First-principles data

According to PBEsol on HSE06 geometries, a C–Cl defect pair (CO–ClO) in m-zirconium dioxide (charge -2, spin 1/2, on the O site with 4 Zr at a mean 2.21 Å and the O site with 3 Zr at a mean 2.09 Å, about C1 symmetry, nucleus: Zr with 7 O at 2.06 to 2.29 Å, 5.55 Å from the atom with the most spin) (remark: hardly checked against measurements for such a metal; the orbital term is left out, and may be large; the isotropic part lacks core polarization) has a ⁹¹Zr anisotropic hyperfine coupling constant b (A∥ = a + 2b) of 0.47 MHz.

According to PBEsol on HSE06 geometries, a C–Cl defect pair (CO–ClO) in alpha-aluminum oxide (charge 0, spin 1/2, about C1 symmetry, nucleus: Al with 5 O at 1.78 to 2.03 Å and 1 Cl at 2.28 Å, 4.86 Å from the atom with the most spin) has a site spin magnetisation (Voronoi-cell integration) of 0.016 electrons.

According to HSE06, F on O's site next to N on O's site in cubic Y2O3 [Ia-3] (charge +1, spin 1/2, about C1 symmetry, nucleus: Y with 5 O at 2.21 to 2.32 Å and 1 N at 2.48 Å, 2.48 Å from the atom with the most spin) has a site spin magnetisation (Voronoi-cell integration) of 0.035 electrons, an integrated s spin density inside the atomic PAW sphere of 0.003 electrons, a p-orbital spin population in the atom's PAW sphere of 0.033 electrons, a d-orbital spin population in the atom's PAW sphere of 0.026 electrons and a f-orbital spin population in the atom's PAW sphere of 0.008 electrons.

At the HSE06 level, a Ti dopant on a Hf site (TiHf) in tetragonal HfSiO4 (hafnium orthosilicate) [I4_1/amd] (charge +1, spin 1/2, about C1 symmetry) shows a combined contribution of all hafnium atoms to the net spin magnetisation of -0.01 electrons, a combined contribution of all oxygen atoms to the net spin magnetisation of 1.03 electrons, a combined contribution of all silicon atoms to the net spin magnetisation of -0.01 electrons and a combined contribution of all titanium atoms to the net spin magnetisation of -0.01 electrons.

At the r2SCAN+rVV10 level, the reaction O-H* + Zr(NMe2)4 → O-Zr(NMe2)3* + HNMe2 (first ligand exchange) on hydroxylated wurtzite ZnO(10-10) with 3.0 terminal OH, 3.0 bridging OH and 3.0 H2O per nm² (1.34 nm² cell) (remark: the saddle covers only a later part of the step) shows a zero-point correction to the activation barrier, from the start of the path of 0.01 eV and a ΔZPE of the transition state relative to the separated reactants of 0.08 eV.

According to ωB97X-D3(BJ), the gas-phase protolysis BBr2F + HF → BBrF2 + HBr has a first reactant's reacting B–Br bond length of 1.90 Å, a MBO(B–Br) for the reacting bond in the first reactant of 1.34, a Hirshfeld charge of B in the first reactant of 0.20 e, a H–F interatomic distance for the bond undergoing reaction in the second reactant of 0.93 Å and a Mayer bond order (MBO) of the reactive H–F bond in the second reactant of 0.97.

At the optB86b-vdW on r2SCAN geometries level, Ta diffusion by exchange with a vacancy in cubic Ni3Si (trinickel silicide) [Pm-3m] (on Ni's site, paired with a vacancy of Ni) (remark: not checked against measurements; an upper bound; activation energies built on it missed their lab check) shows a 3D migration barrier of 0.94 eV and a highest transition-state energy among the impurity hops, referenced to the ground-state impurity–vacancy complex of 0.42 eV.

According to PBEsol, Ga randomly substituted for Si in orthorhombic TiSi2 (titanium disilicide) [Fddd] (11.9 per 100 lattice sites, or 18% of the Si sites) has an electronic density of states at the Fermi energy, N(E_F) of 0.49 states/(eV atom).

At the PBEsol on r2SCAN geometries level, interstitial Pd (Pd_i) diffusion in cubic HfC (hafnium monocarbide) [Fm-3m] (remark: not checked against measurements) shows a 3D migration barrier of 2.38 eV, a solution energy at the highest saddle point, relative to bulk Pd of 9.16 eV, an energy cost of the true interstitial over the most stable form, where it replaces a host atom on its site of 1.71 eV and a direct interstitial hopping barrier (no intermediate substitutional configuration) of 0.67 eV.

According to ωB97M-V/C-PCM//B3LYP-D4, the wet-etch step in which aqueous HF2⁻ breaks the Al-N bond of the AlN cluster model Al(NH2)2(NH3)-NHAl(NH2)2(NH3) (3 further explicit waters, etchant at 1 mol/L, a path on which the metal first binds the new group) (remark: this method missed its lab check; includes the metal's uptake of water; the metal may hold too few waters; forms with a further bridge, which can be much lower, were left out) has a G_rel of the reactant complex (RC) at 25 °C, with the infinitely separated reactants set to zero of -176.9 kJ mol⁻¹, a Gibbs energy of activation Δ‡G for TS1 measured from the isolated reactants (formation of the Al-F bond, 25 °C) of -142.6 kJ mol⁻¹, a Gibbs free energy change from the separated reactants to the bond-intact intermediate bearing a new non-water ligand on the metal center at 25 °C of -182.0 kJ mol⁻¹, a G(TS2) − G(separated reactants) for the Al–N bond-breaking step at 25 °C of -137.1 kJ mol⁻¹ and a free energy of the product complex with respect to the isolated reactants at 25 °C of -201.3 kJ mol⁻¹.

According to one-shot HSE06 on r2SCAN+rVV10 orbitals and geometries, a free-standing (110) film of 6 cation layers cut from rutile (P42/mnm) TiO2 (2×1 cell, bare, doped with 1 Be for Ti and 1 O vacancy per 38 Å² cell, dopants in the second cation layer) (remark: not checked against measurements) has a solution energy (taking up wurtzite BeO and giving off rutile TiO2) of 2.068 eV per Be.

According to PW6B95-D3(BJ)//ωB97X-D3(BJ), the gas-phase protolysis Ir(acac)3 + HI → Ir(acac)2I + Hacac (Hacac: acetylacetone (enol), acac: acetylacetonate) (remark: the same calculation in ωB97M-V missed its lab check on transition metals' reaction enthalpies) has a ΔH of reaction at 298 K of 42.2 kJ mol⁻¹.

At the r2SCAN+rVV10 level, the reaction Ti-O + H2 → Ti-H + H-O of one molecule with one Ti-O bond in amorphous-phase SrTiO3 (at one 1.99 Å bond picked as typical, with the attacked Ti bonded to 5 O, and the leaving O to 2 Ti and 2 Sr at angles of 86°, 97° and 101° to the bond, with the molecule beside it, before it reacts) (remark: a learned potential made the glass) shows a Ti–O distance for the scissile bond (attacked to departing atom) of 2.01 Å, a r(Ti_attacked–H_mol) for the molecule's attacking atom of 4.17 Å, a H(attacking)–H(transferred) distance of 0.75 Å and an O(leaving)–H(transferred) distance of 3.85 Å.

According to PBE0-D3(BJ)/SMD//B3LYP-D4, the aqueous cleavage of the Si-Si bond of SiF3-Si(OH)3 (a cluster model of silicon) by HF2⁻ (3 further explicit waters, etchant at 1 mol/L, associative path) (remark: this method missed its lab check; the change with temperature is unreliable) has a lg(k/s⁻¹) per bond from Eyring theory at 80 °C and c(etchant) = 1 mol/L of 2.3.

At the HSE06 level, interstitial H near the interface of GeO2 on Ge(110) (2.4 Å into the Ge from interface 2, bonded to 2 Ge at charge +1, bonded to 1 Ge at charge -1) (remark: one site in one model) shows a total spin moment in charge state 0 of 1 Bohr magnetons, a minimum bond length at the H atom (H–Ge bond), charge state 0 of 1.560 Å, an atomic charge of H in the intrinsic atomic orbital basis, charge state 0 of -0.10 e and a peak single-atom spin from Hirshfeld population analysis, on Ge, in the 0 charge state of 0.37 Bohr magnetons.

At the r2SCAN+rVV10 level, the etch step *GaF + HF(g) → *GaF-F + H (on 1 As) (HF splitting its H-F bond; once the site has reacted with 1 HF) on bare (110) surface of In0.5Ga0.5As (1.46 nm² cell) (remark: the alloy is an ordered stand-in) shows an outward dipole moment of the cell at the TS relative to the unreacted surface of -0.03 e Å and a shift in the cell's outward dipole moment in the adsorbed-product state, referenced to the surface before the step of -0.01 e Å.